compound  case  theory  remark  standard Gibbs energy difference (products − reactants) at 25 °C [kJ mol⁻¹]
the aqueous conversion of [Fe(CH3S)(H2O)5]²⁺ (octahedral, sextet, ligand bound by 1 thiol S) to [Fe(CH3S)(H2O)4]²⁺ (square pyramidal, sextet, ligand bound by 1 thiol S)  balanced by liquid water; ligand, in any protonation state: methanethiolate  LC-ωPBE-D3(BJ)/SMD//B3LYP-D4 with no outer waters  not checked against measurements; a ligand is largely a radical, so the oxidation state is only formal  14.9
aqueous conversion of [Sc(NO3)(H2O)5]²⁺ (pentagonal bipyramidal, singlet, ligand bound by 2 O) to [Sc(NO3)(H2O)6]²⁺ (square antiprismatic, singlet, ligand bound by 2 O)  balanced by liquid water; ligand, in any protonation state: nitrate  LC-ωPBE-D3(BJ)/SMD//B3LYP-D4 with no outer waters  not checked against measurements  19.1
the aqueous conversion of [Cd(OH)2(H2O)3] (distorted square pyramidal, singlet) to [Cd(OH)2(H2O)] (T-shaped, singlet)  balanced by liquid water  ωB97M-V/SMD//B3LYP-D4 with no outer waters  not checked against measurements  -0.1
aqueous conversion of [Ni(C6H4O2)(H2O)4] (octahedral, triplet, ligand bound by 2 phenolic O) to [Ni(C6H4O2)(H2O)3] (square pyramidal, triplet, ligand bound by 2 phenolic O)  balanced by liquid water; ligand, in any protonation state: catecholate  r2SCAN-D4/SMD//B3LYP-D4 with no outer waters  not checked against measurements; a structure keeps a stray imaginary mode  15.9
aqueous conversion of [WO2(C4H4O6)(OH)]⁻ (distorted octahedral, singlet, ligand bound by 1 alcohol O and 2 carboxyl O, protonated at alcohol O and carboxyl O) to [WO2(C4H4O6)(OH)]⁻ (trigonal bipyramidal, singlet, ligand bound by 1 alcohol O and 1 carboxyl O, protonated at alcohol O and carboxyl O)  ligand, in any protonation state: L-tartrate  ωB97M-V/SMD//B3LYP-D4 with no outer waters  not checked against measurements  1.5
aqueous conversion of [TeCl2(OH)2(H2O)] (distorted square pyramidal, singlet) to [TeCl2(OH)2(H2O)2] (octahedral, singlet)  water in the balanced reaction taken as liquid  LC-ωPBE-D3(BJ)/SMD//B3LYP-D4 with no outer waters  not checked against measurements  27.6
aqueous conversion of [Y(C6H4O2)(H2O)7]⁺ (capped square antiprismatic, singlet, ligand bound by 2 phenolic O) to [Y(C6H4O2)(H2O)6]⁺ (dodecahedral, singlet, ligand bound by 2 phenolic O)  balanced by liquid water; ligand, in any protonation state: catecholate  LC-ωPBE-D3(BJ)/SMD//B3LYP-D4 with no outer waters  not checked against measurements  -24.8
aqueous conversion of [Co(C3H3O4)(H2O)5]⁺ (octahedral, quartet, ligand bound by 1 carboxyl O, protonated at carboxyl O) to [Co(C3H3O4)(H2O)4]⁺ (octahedral, quartet, ligand bound by 2 carboxyl O, protonated at carboxyl O)  balanced by liquid water; ligand, in any protonation state: malonate  r2SCAN-D4/SMD//B3LYP-D4 with no outer waters  not checked against measurements  7.7
aqueous conversion of [MoO3(C2H5O2)]⁻ (tetrahedral, singlet, ligand bound by 1 alcohol O, protonated at alcohol O) to [MoO2(C2H4O2)(OH)]⁻ (trigonal bipyramidal, singlet, ligand bound by 2 alcohol O)  balanced by liquid water; ligand, in any protonation state: ethylene glycol  ωB97M-V/SMD//B3LYP-D4 with no outer waters  not checked against measurements  7.5
aqueous conversion of [Co(C2H2N3)(H2O)5]⁺ (octahedral, quartet, ligand bound by 1 ring N) to [Co(C2H3N3)(OH)(H2O)3]⁺ (trigonal bipyramidal, quartet, ligand bound by 1 ring N, protonated at ring N)  balanced by liquid water; ligand, in any protonation state: 1,2,4-triazole  PBE0-D3(BJ)/SMD//B3LYP-D4 with no outer waters  not checked against measurements  19.4
the aqueous conversion of [TiO(CH4N2O)(OH)2(H2O)2] (distorted octahedral, singlet, ligand bound by 1 carbonyl O) to [TiO(CH4N2O)(OH)2] (tetrahedral, singlet, ligand bound by 1 carbonyl O)  balanced by liquid water; ligand, in any protonation state: urea  ωB97M-V/SMD//B3LYP-D4 with no outer waters  not checked against measurements  -4.8
the aqueous conversion of [Ti(C6H5O3)(OH)3(H2O)] (distorted octahedral, singlet, ligand bound by 1 carbonyl O and 1 phenolic O) to [Ti(C6H5O3)(OH)3] (trigonal bipyramidal, singlet, ligand bound by 1 carbonyl O and 1 phenolic O)  balanced by liquid water; ligand, in any protonation state: maltolate  r2SCAN-D4/SMD//B3LYP-D4 with no outer waters  not checked against measurements  1.0
aqueous conversion of [Ce(SO4)(H2O)7]⁺ (dodecahedral, doublet, ligand bound by 1 sulfuryl O) to [Ce(SO4)(H2O)8]⁺ (tricapped trigonal prismatic, doublet, ligand bound by 1 sulfuryl O)  balanced by liquid water; ligand, in any protonation state: sulfate  LC-ωPBE-D3(BJ)/SMD//B3LYP-D4 with no outer waters  not checked against measurements  10.4
aqueous conversion of [Si(C2O4)(OH)4]²⁻ (octahedral, singlet, ligand bound by 2 carboxyl O) to [SiO(C2O4)(OH)2]²⁻ (tetrahedral, singlet, ligand bound by 1 carboxyl O)  balanced by liquid water; ligand, in any protonation state: oxalate  PBE0-D3(BJ)/SMD//B3LYP-D4 with no outer waters  not checked against measurements  3.8
the aqueous conversion of [Mg(C2O4)(H2O)4] (octahedral, singlet, ligand bound by 2 carboxyl O) to [Mg(C2O4)(H2O)3] (trigonal bipyramidal, singlet, ligand bound by 2 carboxyl O)  balanced by liquid water; ligand, in any protonation state: oxalate  LC-ωPBE-D3(BJ)/SMD//B3LYP-D4 with no outer waters  not checked against measurements  9.8
aqueous conversion of [Ti(C4H4O6)(OH)2(H2O)2] (distorted octahedral, singlet, ligand bound by 1 alcohol O and 1 carboxyl O, protonated at alcohol O and carboxyl O) to [Ti(C4H4O6)(OH)2(H2O)] (octahedral, singlet, ligand bound by 1 alcohol OH and 2 carboxyl O, protonated at alcohol O and coordinated alcohol O)  balanced by liquid water; ligand, in any protonation state: L-tartrate  r2SCAN-D4/SMD//B3LYP-D4 with no outer waters  not checked against measurements  11.8
the aqueous conversion of [In(C2O4)(OH)(H2O)3] (octahedral, singlet, ligand bound by 2 carboxyl O) to [In(C2O4)(OH)(H2O)2] (trigonal bipyramidal, singlet, ligand bound by 2 carboxyl O)  balanced by liquid water; ligand, in any protonation state: oxalate  LC-ωPBE-D3(BJ)/SMD//B3LYP-D4 with no outer waters  not checked against measurements  16.0
the aqueous conversion of [Ce(OH)3(H2O)3] (distorted octahedral, doublet) to [Ce(OH)3(H2O)] (tetrahedral, doublet)  balanced by liquid water  r2SCAN-D4/SMD//B3LYP-D4 with no outer waters  not checked against measurements; Ce's f orbital was held fixed, which can move it by several kJ/mol  3.2
the aqueous conversion of [Ta(C3H7NO2)(OH)5] (octahedral, singlet, ligand bound by 1 carboxyl O, protonated at amine N) to [Ta(C3H6NO2)(OH)4] (octahedral, singlet, ligand bound by 1 amine N and 1 carboxyl O)  balanced by liquid water; ligand, in any protonation state: β-alaninate  PBE0-D3(BJ)/SMD//B3LYP-D4 with no outer waters  not checked against measurements  -11.4
aqueous conversion of [Nb(C6H6O7)(OH)3] (distorted octahedral, singlet, ligand bound by 1 alcohol O and 2 carboxyl O, protonated at carboxyl O ×2) to [Nb(C6H6O7)(OH)3(H2O)] (octahedral, singlet, ligand bound by 1 alcohol O and 1 carboxyl O, protonated at carboxyl O ×2)  balanced by liquid water; ligand, in any protonation state: citrate  ωB97M-V/SMD//B3LYP-D4 with no outer waters  not checked against measurements  7.1
the aqueous conversion of [SiO(H2SiO4)(H3SiO4)(OH)]²⁻ (tetrahedral, singlet, ligand bound by 2 O, protonated at O ×5) to [Si(H2SiO4)(H3SiO4)(OH)3]²⁻ (trigonal bipyramidal, singlet, ligand bound by 2 O, protonated at O ×5)  balanced by liquid water; ligand, in any protonation state: silicate  ωB97M-V/SMD//B3LYP-D4 with no outer waters  not checked against measurements  28.0
the aqueous conversion of [Cu(H2O)4]⁺ (tetrahedral, singlet) to [Cu(H2O)3]⁺ (trigonal planar, singlet)  balanced by liquid water  ωB97M-V/SMD//B3LYP-D4 with 12 explicit outer waters and a learned potential's vibrations  not checked against measurements; unsure by about 10 kJ/mol  6.0
the aqueous conversion of [MoO2(C2H4NO2)(OH)(H2O)] (distorted octahedral, singlet, ligand bound by 1 amine N and 1 carboxyl O) to [MoO2(C2H4NO2)(OH)] (trigonal bipyramidal, singlet, ligand bound by 1 amine N and 1 carboxyl O)  balanced by liquid water; ligand, in any protonation state: glycinate  LC-ωPBE-D3(BJ)/SMD//B3LYP-D4 with no outer waters  not checked against measurements  1.7
aqueous conversion of [Cd(HO2)3(H2O)2]⁻ (distorted trigonal bipyramidal, singlet, ligand bound by 3 O, protonated at O ×3) to [Cd(HO2)2(H2O2)(OH)(H2O)]⁻ (trigonal bipyramidal, singlet, ligand bound by 2 O and 1 OH, protonated at O ×3 and coordinated O)  balanced by liquid water; ligand, in any protonation state: peroxide  ωB97M-V/SMD//B3LYP-D4 with no outer waters  not checked against measurements  -1.7
aqueous conversion of [Co(OH)3(H2O)2]⁻ (trigonal bipyramidal, quartet) to [Co(OH)3(H2O)]⁻ (tetrahedral, quartet)  water in the balanced reaction taken as liquid  ωB97M-V/SMD//B3LYP-D4 with 12 explicit outer waters and a learned potential's vibrations  not checked against measurements; unsure by about 10 kJ/mol  4.0
the aqueous conversion of [Cu(C3H2O4)(OH)(H2O)2]⁻ (square pyramidal, doublet, ligand bound by 2 carboxyl O) to [Cu(C3H2O4)(OH)(H2O)]⁻ (square planar, doublet, ligand bound by 2 carboxyl O)  balanced by liquid water; ligand, in any protonation state: malonate  LC-ωPBE-D3(BJ)/SMD//B3LYP-D4 with no outer waters  not checked against measurements  -6.4
aqueous conversion of [Ta(NO3)(OH)4(H2O)] (distorted octahedral, singlet, ligand bound by 1 O) to [Ta(NO3)(OH)4(H2O)] (pentagonal bipyramidal, singlet, ligand bound by 2 O)  ligand, in any protonation state: nitrate  PBE0-D3(BJ)/SMD//B3LYP-D4 with no outer waters  not checked against measurements  2.8
aqueous conversion of [Hg(NH3)2(H2O)3]²⁺ (trigonal bipyramidal, singlet) to [Hg(NH3)2]²⁺ (linear, singlet)  water in the balanced reaction taken as liquid  r2SCAN-D4/SMD//B3LYP-D4 with no outer waters  not checked against measurements  2.7
aqueous conversion of [Hf(C2H4NO2)(OH)5]²⁻ (pentagonal bipyramidal, singlet, ligand bound by 1 amine N and 1 carboxyl O) to [Hf(C2H4NO2)(OH)5]²⁻ (octahedral, singlet, ligand bound by 1 amine N)  ligand, in any protonation state: glycinate  ωB97M-V/SMD//B3LYP-D4 with no outer waters  not checked against measurements  9.0
aqueous conversion of [Hf(CH4N2O)(OH)4(H2O)] (octahedral, singlet, ligand bound by 1 carbonyl O) to [Hf(CH4N2O)(OH)4(H2O)2] (pentagonal bipyramidal, singlet, ligand bound by 1 carbonyl O)  balanced by liquid water; ligand, in any protonation state: urea  LC-ωPBE-D3(BJ)/SMD//B3LYP-D4 with no outer waters  not checked against measurements  43.4
aqueous conversion of [Zn(C2H8N2)2(H2O)2]²⁺ (octahedral, singlet, ligand bound by 4 amine N) to [Zn(C2H8N2)2(H2O)]²⁺ (trigonal bipyramidal, singlet, ligand bound by 4 amine N)  balanced by liquid water; ligand, in any protonation state: ethylenediamine  LC-ωPBE-D3(BJ)/SMD//B3LYP-D4 with no outer waters  not checked against measurements  -8.4
the aqueous conversion of [Ge(C2H5O2)(OH)3] (tetrahedral, singlet, ligand bound by 1 alcohol O, protonated at alcohol O) to [Ge(C2H4O2)(OH)2] (tetrahedral, singlet, ligand bound by 2 alcohol O)  balanced by liquid water; ligand, in any protonation state: ethylene glycol  PBE0-D3(BJ)/SMD//B3LYP-D4 with no outer waters  not checked against measurements  6.1